Computed values

Crystal & Space group & Theory & Absorption of a small sphere in water (400 to 700 nm) [μm²/μm³] & Absorption of a small sphere in water (700 to 1350 nm) [μm²/μm³] \\
\hline
cubic La$_3$Rh$_3$Te$_4$ & I$\bar{4}$3d, cubic & r2SCAN & 8.5 & 4.3 \\
AgHfNZr2 & P4/mmm & r2SCAN & 13 & 5.3 \\
Sc2RhGa2 & C2/m & r2SCAN & 19 & 5.2 \\
rhombohedral Sc$_4$CuAu$_2$Ga & R$\bar{3}$m, rhombohedral & r2SCAN & 18 & 12 \\
hexagonal MgAg$_2$Ga$_6$ & P6/mmm, hexagonal & r2SCAN & 6.4 & 1.1 \\
orthorhombic Y$_3$Zn$_9$Ga$_2$ & Immm, orthorhombic & r2SCAN & 16 & 4.7 \\
Cs3RbTl2F9 & P-3m1 & r2SCAN & 2.4 & 5.4 \\
tetragonal WFeNi$_2$ & I$\bar{4}$m2, tetragonal & r2SCAN & 7.3 & 3.7 \\